Calculated properties

1. intermetallic Hf4Co2In3Ga2 [P2/m, #10]: r²SCAN density 10.66 g/cm³, energy above competing phases 33 meV/atom, cohesive energy 4.73 eV/atom, states at Fermi level 0.32 per eV per atom